At the PBEsol on rescaled r²SCAN geometries level, a free-standing 0.63 nm diameter [10-10] nanowire of MoP (P-6m2) (12 atoms per repeat, as Mo6P6) (remark: not checked against measurements; partly reconstructed from the ideal cut) shows a formation energy per atom relative to the parent bulk crystal at 0 K of 1.386 eV atom⁻¹ and an excess energy per unit nominal surface area at 0 K of 2.45 J m-2.
At the RPBE on rescaled r²SCAN geometries level, a free-standing 0.59 nm diameter [111] nanowire of PtAl (P213) (16 atoms per repeat, as Al8Pt8) (remark: not checked against measurements; partly reconstructed from the ideal cut) shows a formation energy per atom relative to the parent bulk crystal at 0 K of 0.935 eV atom⁻¹ and an excess energy per unit nominal surface area at 0 K of 1.49 J m-2.
According to r2SCAN, a free-standing 0.8 nm diameter [100] nanowire of WSi2 (I4/mmm) (12 atoms per repeat, as W4Si8) (remark: not checked against measurements) has a formation energy per atom relative to the parent bulk crystal at 0 K of 1.161 eV atom⁻¹ and an excess energy per unit nominal surface area at 0 K of 2.77 J m-2.
At the RPBE on rescaled PBEsol geometries level, a self-supporting film (orientation (100), thickness 1.73 nm) of cobalt (Co) (Fm-3m, #225) (10-atomic-layer-thick film) (remark: not checked against measurements) shows a formation energy per atom relative to the parent bulk crystal at 0 K of 0.172 eV atom⁻¹ and an excess energy per unit nominal surface area at 0 K of 2.19 J m-2.
At the RPBE on rescaled r²SCAN geometries level, a freestanding nanowire (growth direction [100], diameter 1.55 nm) of silver (Ag) (Fm-3m, #225) (45 atoms per unit cell) (remark: not checked against measurements) shows a formation energy per atom relative to the parent bulk crystal at 0 K of 0.198 eV atom⁻¹ and an excess energy per unit nominal surface area at 0 K of 0.68 J m-2.
According to RPBE on rescaled r²SCAN geometries, a free-standing 0.7 nm thick (110) film of Ta (Im-3m) (3 atomic layers) (remark: not checked against measurements) has a formation energy per atom relative to the parent bulk crystal at 0 K of 0.736 eV atom⁻¹ and an excess energy per unit nominal surface area at 0 K of 2.24 J m-2.
At the PBEsol on rescaled r²SCAN geometries level, a free-standing 0.6 nm diameter [110] nanowire of Mo (Im-3m) (8 atoms per repeat) (remark: not checked against measurements) shows a formation energy per atom relative to the parent bulk crystal at 0 K of 2.164 eV atom⁻¹ and an excess energy per unit nominal surface area at 0 K of 3.36 J m-2.
According to PBEsol on rescaled r²SCAN geometries, a freestanding nanowire (growth direction [100], diameter 1.01 nm) of tantalum arsenide (TaAs) (I4_1md, #109) (16 atoms/cell, cell formula Ta8As8) (remark: not checked against measurements; partly reconstructed from the ideal cut) has a formation energy per atom relative to the parent bulk crystal at 0 K of 0.835 eV atom⁻¹ and an excess energy per unit nominal surface area at 0 K of 1.97 J m-2.
At the r2SCAN level, a self-supporting film (orientation (10-10), thickness 0.76 nm) of tantalum nitride (TaN) (P-6m2, #187) (6 atomic planes, top and bottom surfaces differ, upper one terminated by Ta) (remark: not checked against measurements) shows a formation energy per atom relative to the parent bulk crystal at 0 K of 0.526 eV atom⁻¹ and an excess energy per unit nominal surface area at 0 K of 2.98 J m-2.
According to r2SCAN, a freestanding nanowire (growth direction [0001], diameter 0.8 nm) of ruthenium (Ru) (P6_3/mmc, #194) (16 atoms per unit cell) (remark: not checked against measurements; magnetic here, unlike the bulk, perhaps spuriously) has a formation energy per atom relative to the parent bulk crystal at 0 K of 1.461 eV atom⁻¹ and an excess energy per unit nominal surface area at 0 K of 3.47 J m-2.
According to r2SCAN, a free-standing 0.67 nm thick (111) film of Ir (Fm-3m) (3 atomic layers) (remark: not checked against measurements) has a formation energy per atom relative to the parent bulk crystal at 0 K of 0.672 eV atom⁻¹ and an excess energy per unit nominal surface area at 0 K of 2.51 J m-2.
According to PBEsol on rescaled r²SCAN geometries, a self-supporting film (orientation (111), thickness 1.77 nm) of ruthenium monosilicide (RuSi) (Pm-3m, #221) (atomic layers: 21, termination: Si on both faces) (remark: not checked against measurements) has a per-atom excess energy E_exc vs. bulk (0 K, extra atoms vs. diamond Si) of 0.140 eV atom⁻¹ and an excess energy normalized by nominal surface area (T = 0 K, extra atoms referred to diamond-phase Si) of 1.60 J m-2.
At the PBEsol on rescaled r²SCAN geometries level, a freestanding nanowire (growth direction [010], diameter 0.58 nm) of rhodium silicide (RhSi) (Pnma, #62) (6 atoms/cell, cell formula Rh3Si3) (remark: not checked against measurements) shows a formation energy per atom relative to the parent bulk crystal at 0 K of 1.299 eV atom⁻¹ and an excess energy per unit nominal surface area at 0 K of 2.23 J m-2.
According to PBEsol on rescaled r²SCAN geometries, a self-supporting film (orientation (100), thickness 1.1 nm) of copper dialuminide (CuAl2) (I4/mcm, #140) (11-atomic-layer slab with two Al-terminated surfaces, each cleaved 1.09 Å above the underlying Al layer) (remark: not checked against measurements) has an energy ΔE above the bulk crystal at T = 0 K with Al metal as the reservoir for atoms in excess of stoichiometry of 0.212 eV atom⁻¹ and an excess energy per unit nominal surface area at 0 K with metallic aluminum as the reference for surplus atoms of 1.30 J m-2.
At the r2SCAN level, a self-supporting film (orientation (100), thickness 1.2 nm) of aluminum (Al) (Fm-3m, #225) (6-atomic-layer-thick film) (remark: not checked against measurements) shows a formation energy per atom relative to the parent bulk crystal at 0 K of 0.178 eV atom⁻¹ and an excess energy per unit nominal surface area at 0 K of 1.07 J m-2.
According to PBEsol on rescaled r²SCAN geometries, a freestanding nanowire (growth direction [110], diameter 0.61 nm) of niobium arsenide (NbAs) (I4_1md, #109) (8 atoms/cell, cell formula Nb4As4) (remark: not checked against measurements; partly reconstructed from the ideal cut) has a formation energy per atom relative to the parent bulk crystal at 0 K of 0.823 eV atom⁻¹ and an excess energy per unit nominal surface area at 0 K of 1.15 J m-2.